DFT results

formula & symmetry & system & measured & method & remark & result \\
\hline
Al2SbBi & No. 122 & (110) facet, 17.7 Å film & - & vdW-DF2 & - & ionization potential (IP) 4.58 eV \\
Al3Ni5 & No. 55 & - & - & r2SCAN meta-GGA & - & DOS near E_F (about ±0.4 eV) 0.438 states/eV per atom \\
Y2IrGa & P4/mmm & neutral Ir vacancy, 32-atom cell & - & DFT (PBEsol) & - & average outward breathing displacement of the defect's nearest neighbours -0.012 Å; largest atomic shift in the host crystal 0.048 Å \\
BaB2GeO6 & No. 148 & Ga-on-Ge substitution, 1 in 7 & - & optB88-vdW & doubtful: it includes the strain energy of another functional's geometry & energy of substitution 1.36 eV \\
indium & No. 213 & (001) facet, 4.0 Å film & In (I4/mmm): mean surface energy 0.674 J/m² (high temperature, near melting point) & WC & doubtful: it includes the strain energy of another functional's geometry & γ_surf 0.54 J m-2 \\
Hf2VTe6 & C2/m & sheet, 1 layer & - & PBEsol+DMFT & - & largest lasting magnetic moment of any d shell in the paramagnetic regime 1.894 Bohr magnetons; largest instantaneous d-shell moment m_inst 2.447 Bohr magnetons; mass enhancement m*/m 2.806 \\
SnPbTe2 & No. 38 & 2D form, 2 layers & - & rSCAN & - & reciprocal of the direction-averaged inverse hole effective mass 0.119 m_0 \\
Ir8Mo & No. 139 & (100) facet, 12.2 Å film & - & DFT (PBEsol) & - & work function φ 4.93 eV \\